Compound & Space group & Method & Formation energy [eV/atom] \\
\hline
CFe2SiSm & #63 & r2SCAN meta-GGA & -0.40 \\
VZnAl$_2$ & I4/mmm & r2SCAN meta-GGA & -0.20 \\
chromium(II) oxide & P4$_2$/mmc & r2SCAN meta-GGA & -1.95 \\
NaMoO3 & P21/c & r²SCAN+U & -2.07 \\
Ca$_3$PbBr$_8$ & P6$_3$mc & HSEsol & -1.92 \\
Sc$_6$IrO$_{12}$ & R$\bar{3}$ & r2SCAN meta-GGA & -3.19 \\
Pd$_3$Sb$_2$P & Cmc2$_1$ & r2SCAN meta-GGA & -0.38 \\
Cu$_{16}$Cd$_8$Si$_7$CSe$_{24}$S$_8$ & Cm & r²SCANh & -0.50 \\
Nb3Ir & Pm-3n & r2SCAN meta-GGA & -0.49 \\
Ag2ZnGeTe3S & Cm & HSE06+D3 & -0.21 \\
Ba$_3$SrN$_2$F$_2$ & Cm & HSE06 hybrid DFT & -1.80 \\
Y$_4$BiSe$_2$ & Cmcm & r²SCAN+rVV10 & -1.49 \\
Sc$_4$HfCo$_5$ & P4/mmm & r2SCAN meta-GGA & -0.33 \\
Ti$_9$SnO$_{20}$ & C2/m & r2SCAN meta-GGA & -3.16 \\
Li$_2$AuSn & F$\bar{4}$3m & r2SCAN meta-GGA & -0.55 \\
Y$_3$RhGa$_3$ & C2/m & r2SCAN meta-GGA & -0.82 \\
In32P31S & P-43m & r²SCAN+rVV10 & -0.35 \\
orthorhombic inverse perovskite Ca$_3$SiO & Pnma & r²SCAN+rVV10 & -1.68 \\
Cu$_2$ZnGeTe$_2$S$_2$ & C2 & r2SCAN meta-GGA & -0.36 \\
SrPd2Bi2 & P21/m & r²SCAN+rVV10 & -0.63 \\
Ti15Sn8GeO48 & C2 & r²SCANh & -2.75 \\
CuAl$_5$ & P4/mmm & DFT-LDA & -0.06 \\
Li$_4$F$_3$ & P4/nmm & r2SCAN meta-GGA & -2.63 \\
ErRhPb & P$\bar{6}$2m & r2SCAN meta-GGA & -0.76 \\